DFT results

PBE+D3(BJ) gives ReMoS4 in R3m a mean density of states in a window of roughly ±0.2 eV centred on E_F of 0.644 states/eV per atom.

DFT-r2SCAN gives ReSSe in P6_3mc, no. 186 a mean density of states in a window of roughly ±0.2 eV centred on E_F of 0.702 states/eV per atom.

DFT-PBE predicts that YbZrWO6 in P4mm has a mean density of states in a window of roughly ±0.2 eV centred on E_F of 0.619 states/eV per atom.

AM05 gives PdNi2 in Immm, no. 71 a mean density of states in a window of roughly ±0.2 eV centred on E_F of 1.748 states/eV per atom, an average v_F of 2.275 10⁵ m/s, a spin polarisation of the electronic states near the Fermi level of -82.24 % and a largest atomic spin magnetic moment of 0.748 Bohr magnetons.

DFT-PBEsol gives K2ZrWO6 in P4/mmm, no. 123 (-2.4% biaxial strain in the (100) plane) a mean density of states in a window of roughly ±0.2 eV centred on E_F of 0.107 states/eV per atom, a strain energy E_s of 21.65 meV per atom and an average in-plane stress (tensile positive) of -11.18 GPa.

revPBE gives CuCoAl2 in I4/mmm, no. 139 a mean density of states in a window of roughly ±0.2 eV centred on E_F of 0.508 states/eV per atom.

SCAN gives Ni6Al2BiSb in Pmm2 (on the lattice of Ni6In2BiSb) a mean density of states in a window of roughly ±0.2 eV centred on E_F of 0.596 states/eV per atom.

DFT-PBE predicts that W4Pt3 in I4mm has a mean density of states in a window of roughly ±0.2 eV centred on E_F of 0.620 states/eV per atom.

DFT-PBEsol gives Si5Ge3Sn2 in R3m (-2.4% uniaxial strain along [0001]) a mean density of states in a window of roughly ±0.2 eV centred on E_F of 0.058 states/eV per atom, a strain energy E_s of 6.164 meV per atom and an applied uniaxial stress (σ > 0 for tension) of -3.372 GPa.

DFT-r2SCAN gives Pd2ScHg in Fm-3m (on the lattice of Pd2AuHg) a mean density of states in a window of roughly ±0.2 eV centred on E_F of 0.558 states/eV per atom, a C11 of 142.8 GPa, a C12 of 159.2 GPa and a C44 of 66.66 GPa.

DFT-PBEsol predicts that Sr2SnPbO6 in Pmm2, no. 25 (remark: doubtful) has a mean density of states in a window of roughly ±0.2 eV centred on E_F of 0.018 states/eV per atom.

revTPSS gives NbTi2Si6 in C222, no. 21 a mean density of states in a window of roughly ±0.2 eV centred on E_F of 0.304 states/eV per atom.

DFT-r2SCAN gives HfZrWC in P-6m2, no. 187 a mean density of states in a window of roughly ±0.2 eV centred on E_F of 0.809 states/eV per atom.

DFT-r2SCAN predicts that CdI2-type PtSe2 (+1% uniaxial strain along [0001]) has a mean density of states in a window of roughly ±0.2 eV centred on E_F of 0.192 states/eV per atom and an average v_F of 4.510 10⁵ m/s.

r²SCAN+D3(BJ) gives TaMoC2 in P4/mmm, no. 123 (+2% uniaxial strain along [110]) a mean density of states in a window of roughly ±0.2 eV centred on E_F of 0.448 states/eV per atom, a strain energy E_s of 8.285 meV per atom and an applied uniaxial stress (σ > 0 for tension) of 12.31 GPa.

DFT-r2SCAN gives Cu4SnN4 in P-43m, no. 215 a mean density of states in a window of roughly ±0.2 eV centred on E_F of 0.689 states/eV per atom.

DFT (LDA) predicts that LaScSi in I4/mmm, no. 139 (on the lattice of LaScGe) has a mean density of states in a window of roughly ±0.2 eV centred on E_F of 1.283 states/eV per atom.

DFT-PBE gives ErTaP2Cl2 in R-3m, no. 166 (at 6 GPa) a mean density of states in a window of roughly ±0.2 eV centred on E_F of 1.389 states/eV per atom, a spin polarisation of the electronic states near the Fermi level of -53.60 % and a largest atomic spin magnetic moment of 2.503 Bohr magnetons.

DFT-PBE predicts that CuO2 in Cmcm, no. 63 has a mean density of states in a window of roughly ±0.2 eV centred on E_F of 0.728 states/eV per atom.

DFT-PBEsol predicts that La3Si2 in P4/mbm (-1.6% biaxial strain in the (001) plane) has a mean density of states in a window of roughly ±0.2 eV centred on E_F of 1.120 states/eV per atom.

optB86b-vdW predicts that ScNbSe4 in P-6m2, no. 187 (+1.2% biaxial strain in the (0001) plane) has a mean density of states in a window of roughly ±0.2 eV centred on E_F of 1.093 states/eV per atom.

LDA+U gives LaIn3 in Pm-3m a mean density of states in a window of roughly ±0.2 eV centred on E_F of 0.523 states/eV per atom.

DFT-PBE gives ScAg2 in I4/mmm, no. 139 (+1.5% uniaxial strain along [110]) a mean density of states in a window of roughly ±0.2 eV centred on E_F of 0.432 states/eV per atom, a strain energy E_s of 2.066 meV per atom and an applied uniaxial stress (σ > 0 for tension) of 2.148 GPa.

DFT-PBEsol gives Pt in Fm-3m, no. 225 a mean density of states in a window of roughly ±0.2 eV centred on E_F of 1.765 states/eV per atom, an average v_F of 4.375 10⁵ m/s, a shear modulus (VRH average) of 64.59 GPa, a modulus of elasticity (Hill average) of 180.4 GPa, a C11 of 360.4 GPa and a C12 of 256.3 GPa. Experimentally, it has a shear modulus of 60.9 GPa (fcc, 298 K, annealed), a Young's modulus of 166 GPa (fcc), a C11 of 347 GPa (cubic, single crystal, 298 K) and a C12 of 251 GPa (cubic, single crystal, 298 K).